## triclinic ordered Mo<sub>2.5</sub>W<sub>0.5</sub>FeS<sub>4</sub> (space group P1)
r2SCAN results
energy of formation: -0.69 eV/atom

## orthorhombic Hf<sub>3</sub>Nb<sub>3</sub>B<sub>4</sub> (space group Amm2)
PET-OMat-S (machine-learned potential) results
energy of formation: -0.55 eV/atom

## monoclinic Ba<sub>3</sub>Mg<sub>2</sub>As<sub>4</sub> (space group C2/m)
r2SCAN results
energy of formation: -1.21 eV/atom

## trigonal Y<sub>2</sub>GeCl<sub>2</sub> (space group P-3m1)
r2SCAN+D3(BJ) results
energy of formation: -1.98 eV/atom